DFT results

Q: What does optB88-vdW//rev-vdW-DF2 give for CH3OH* dissociation to CH3O* + H* on O/Ru(10-15) with 8.9 O atoms/nm² (1.35 nm² cell) (remark: the same calculation in rev-vdW-DF2 missed its lab check on clean surfaces' barriers; the layer rearranges into a higher form than its reference, and a lower one may exist; the search may have missed a lower arrangement of the layer)?
A: The forward barrier Ea,fwd, referenced to the adsorbed reactant is 1.42 eV, the reverse barrier referenced to the products adsorbed separately is 1.05 eV and the ΔETS relative to the clean surface (gas-phase reference for both) is 0.83 eV.

Task: estimate the rev-vdW-DF2 result for the reaction Rh(EtCp)(cod)* → Rh(cyclo[CH2CH2CHCHCH2CHCHCH])(EtCp)* + H* on Rh(211) precovered with 11.2 H per nm² (1.78 nm² cell, cod: 1,5-cyclooctadiene) (remark: this method missed its lab check on clean surfaces' barriers; an adsorbate's ring lies on the surface, and has nearly left its metal; the barrier may be too high, as the path starts above the reactants' lowest state).
Answer: forward barrier Ea,fwd, referenced to the adsorbed reactant 0.97 eV

Task: estimate the RPBE//rev-vdW-DF2 result for the reaction Mo(PhMe)2* → Mo(cyclo[C(CH2)CHCHCHCHCH])(PhMe)* + H* on Mo(110) precovered with 9.1 O per nm² (1.75 nm² cell) (remark: includes a transfer of charge that depends on the cell, and is probably overstated; the barrier may be too high, as the path starts above the reactants' lowest state; the layer rearranges into a higher form than its reference, and a lower one may exist).
Answer: forward barrier Ea,fwd, referenced to the adsorbed reactant 2.49 eV

Q: What does r2SCAN+rVV10//rev-vdW-DF2 give for the surface reaction CH2OH_ads → CH2_ads + OH_ads on NiAl(100), Al termination (remark: the same calculation in rev-vdW-DF2 missed its lab check)?
A: The forward barrier Ea,fwd, referenced to the adsorbed reactant is 0.62 eV.

Q: What does RPBE//rev-vdW-DF2 give for the bond-breaking step CH2CH* → CH2* + CH* on the Al/Cu-terminated (101) slab of θ-CuAl2 (remark: the barrier may be too low, as DFT didn't follow the whole path)?
A: The forward barrier Ea,fwd, referenced to the adsorbed reactant is 1.46 eV.

Task: estimate the rev-vdW-DF2 result for the elementary step SiH3OC(CF3)(CHC(CF3)(O))* → SiH3* + hfac* over Ir(111) (hfac: hexafluoroacetylacetonate) (remark: this method missed its lab check; the path may rise further; it probably has a faster way to split; only an estimate, as no saddle converged; further bonds break past the saddle).
Answer: forward barrier Ea,fwd, referenced to the adsorbed reactant 0.14 eV and ETS relative to the gas-phase reactant -0.07 eV

Task: estimate the rev-vdW-DF2 result for the reaction Al(N(CH3)2)* → Al* + N(CH3)2* on Al/Cu-terminated η2-CuAl(001) (axes b < c < a) (remark: this method missed its lab check).
Answer: forward barrier Ea,fwd, referenced to the adsorbed reactant 0.93 eV

Q: What does rev-vdW-DF2 give for the reaction Al(acac)* → Al* + acac* on Al/Ru-terminated RuAl(110) (acac: acetylacetonate) (remark: this method missed its lab check; a much lower path may exist; DFT didn't follow the whole path)?
A: The forward barrier Ea,fwd, referenced to the adsorbed reactant is 1.19 eV.